Computed values

| Crystal | Symmetry | System | Method | Remark | Result |
|---|---|---|---|---|---|
| BrCl2Rb | No. 166 | V_Cl^{0}, 48-atom supercell | HSE06 hybrid DFT | - | calculated widest band gap in the vicinity of the Fermi level 2.338 eV; calculated energy gap between occupied and unoccupied states 2.338 eV; total magnetization of the cell 1 μB; maximum spin magnetic moment on a single atom 0.437 μB |
| Cu2ZnGeTe4 | I-4 | - | HSE06 hybrid DFT | doubtful | calculated widest band gap in the vicinity of the Fermi level 0.552 eV |
| α-B2CaH8 | No. 70 | - | DD-PBE0 | - | calculated widest band gap in the vicinity of the Fermi level 8.032 eV; calculated energy gap between occupied and unoccupied states 8.032 eV |
| ordered Cd0.125Zn0.875Te | No. 8 | In_Zn (site 6 of 7), 1 out of 21 | HSE06 hybrid DFT | - | calculated widest band gap in the vicinity of the Fermi level 1.456 eV; calculated energy gap between occupied and unoccupied states 0.000 eV |